DFT results

| formula | symmetry | system | theory | remark | result |
|---|---|---|---|---|---|
| BaAu$_5$ | P6/mmm | - | r2SCAN | - | enthalpy of formation -0.37 eV atom⁻¹ |
| CaNi4Al8 | C2/m | neutral Ni vacancy, 26-atom cell | PBEsol | - | DOS within ~0.4 eV of E$_F$ 0.364 states/eV per atom |
| ScTaO4 | P21 | (001) surface, 10.3 Å film | PBEsol | - | IP 4.55 eV |
| MgHfSb | P4/nmm | - | PET-MAD-S 1.6 (machine-learned potential) | without LO-TO splitting | highest Γ-point phonon frequency 262 cm⁻¹ |